First-principles data

compound	symmetry	case	functional	remark	isotropic component of the aluminum-27 hyperfine interaction [MHz]	²⁷Al dipolar hyperfine coupling b (A∥ = a_iso + 2b) [MHz]
AlN	-	H in an interstitial position paired with substitutional Be on the Al site, charge -1, spin 1/2, about Cs symmetry, nucleus: Al with 4 N at 1.90 to 1.92 Å and 1 H at 1.94 Å, 1.94 Å from the atom with the most spin, mean of 2 alike	DD-PBE0 on HSE06 geometries	this charge is never the stable one; the isotropic part lacks core polarization	-16.2	1.83
alpha-Al2O3	R-3c	La on Al's site next to Zr on Al's site, charge 0, spin 1/2, about C3 symmetry, nucleus: Al with 6 O at 1.84 to 2.01 Å, 3.56 Å from the atom with the most spin, mean of 3 alike	r²SCAN on HSE06 geometries	the isotropic part lacks core polarization	3.21	0.52